Simulation summary

| Formula | Symmetry | Case | Functional | Remark | Lowest resonant phonon-scattering frequency (sharp or broad, from the scattering phase shifts) [THz] |
|---|---|---|---|---|---|
| wurtzite AlN | P63mc | interstitial Mo, neutral | HSE06 (partly with r2SCAN force constants) + T-matrix | not checked against measurements; from a small supercell, whose images affect the defect strongly | 6.8 |
| alpha-alumina | R-3c | scandium atom occupying an aluminum lattice site, charge -1, 1 unpaired electron | HSE06 (partly with r2SCAN force constants) + T-matrix | not checked against measurements; the defect's scattering is probably a little low; a charged defect's resonance can depend on the cell's size; leaves out scattering by the defect's spin or reorientation | 5.7 |